Simulation summary

Ni23AsSi8 (space group P4/mmm) by LDA => electronic density of states near the Fermi level (within about 0.4 eV) 0.567 states/eV per atom
tetragonal C2Y, Br_C center, 1 in 16 by optB88-vdW => electronic density of states near the Fermi level (within about 0.4 eV) 0.264 states/eV per atom
In3Se4 (space group R-3m), Zr substituting for In (3-fold site), 1 in 12 by LDA => electronic density of states near the Fermi level (within about 0.4 eV) 0.271 states/eV per atom
Ba5Ga2Sb (space group Fmmm) by r2SCAN => electronic density of states near the Fermi level (within about 0.4 eV) 0.859 states/eV per atom
CoPd6Zn (space group P4/mmm), H_i⁰ center, 32-atom cell by r2SCAN => electronic density of states near the Fermi level (within about 0.4 eV) 0.831 states/eV per atom, electron spin polarization in an energy window around EF -22.17 %, net spin magnetic moment per cell 12.72 μ_B, maximum site-projected spin moment 2.303 μ_B
In3Te3Y10 (space group P-62m), V_In⁰ center, 32-atom cell by LDA => electronic density of states near the Fermi level (within about 0.4 eV) 0.924 states/eV per atom
Mo8Ta (space group I4/mmm), Pb_Mo center (next to 6 Mo and 2 Ta), 1 in 24 by r2SCAN+SOC => electronic density of states near the Fermi level (within about 0.4 eV) 0.566 states/eV per atom
Ca2Ge3Pd4Sn (space group C222) by mBEEF => electronic density of states near the Fermi level (within about 0.4 eV) 0.438 states/eV per atom
AuFe2Pt9 (space group P4/mmm) by r2SCAN => electronic density of states near the Fermi level (within about 0.4 eV) 0.732 states/eV per atom, electron spin polarization in an energy window around EF -11.48 %, maximum site-projected spin moment 3.579 μ_B
TiCo4Pt (space group F-43m) by LDA => electronic density of states near the Fermi level (within about 0.4 eV) 1.428 states/eV per atom, electron spin polarization in an energy window around EF -56.88 %, maximum site-projected spin moment 1.367 μ_B
InS6Ti3 (space group P-3m1), P_S center (site 1 of 3), 1 in 18 by r2SCAN+SOC => electronic density of states near the Fermi level (within about 0.4 eV) 0.318 states/eV per atom
Ag7Sn (space group Fm-3m) by HSE06 (remark: doubtful) => electronic density of states near the Fermi level (within about 0.4 eV) 0.242 states/eV per atom
Sr2CoCuP2 (space group P-6m2), neutral Sr vacancy, 24-atom cell by r2SCAN+rVV10 => electronic density of states near the Fermi level (within about 0.4 eV) 0.287 states/eV per atom, electron spin polarization in an energy window around EF -16.45 %, maximum site-projected spin moment 1.681 μ_B
L12 FeNi3 (space group Pm-3m), Mg_Ni center, 1 in 24 by PBEsol => electronic density of states near the Fermi level (within about 0.4 eV) 0.871 states/eV per atom, electron spin polarization in an energy window around EF -60.28 %, maximum site-projected spin moment 2.885 μ_B
V3W (space group Fm-3m), v_W⁰ center, 32-atom cell by r2SCAN+SOC => electronic density of states near the Fermi level (within about 0.4 eV) 1.294 states/eV per atom
Ga5InN5Sb (space group P3m1), C_N center (site 3 of 5), 1 in 15 by r2SCAN+SOC => electronic density of states near the Fermi level (within about 0.4 eV) 0.154 states/eV per atom